First-principles data

Li₅Mn₄O₁₀ in C2, #5 | r²SCAN+U (remark: the magnetic order is undecided) | magnetic moment per atom 0.7 μB per atom
Br₃I₃LaLi₃ in P1, #1 | r²SCAN+rVV10 | magnetic moment per atom 0.0 μB per atom
Heusler Fe₂SnTi in Fm3̄m, #225 | DFT-r2SCAN | magnetic moment per atom 0.0 μB per atom
antifluorite Rb2Se in Fm-3m | r²SCAN+rVV10 | magnetic moment per atom 0.0 μB per atom
Cs₄MnSrTe₄ in I222, #23 | DFT-PBE | magnetic moment per atom 0.0 μB per atom
Mn₅SnZn₃Zr in Cm, #8 | r²SCAN+rVV10 | magnetic moment per atom 0.0 μB per atom
Cs3Fe2I2Cl7 in C2/m | r²SCAN+U+rVV10 | magnetic moment per atom 0.0 μB per atom
F₅KNb in C2/c, #15 | DFT-r2SCAN (remark: the magnetic order is undecided) | magnetic moment per atom 0.1 μB per atom
LiLa2NiO5 in Cmcm | DFT-r2SCAN (remark: the magnetic order is undecided) | magnetic moment per atom 0.1 μB per atom
CaO₃Ti in R3̄c, #167 | DFT-r2SCAN | magnetic moment per atom 0.0 μB per atom
Nd₂O₂Sn in I4/mmm, #139 | DFT-r2SCAN (remark: 4f moments left out) | magnetic moment per atom 0.0 μB per atom
BaCaH₅Ir in P4mm, #99 | DFT-r2SCAN | magnetic moment per atom 0.0 μB per atom